Simulation summary

formula, space group, method, result
SnGaV4C2, "Pmmn, orthorhombic", r²SCAN, B0 179 GPa
Co5Te4O11Cl4, "P-1, triclinic", r2SCAN+U+rVV10, ΔEf -1.2 eV/atom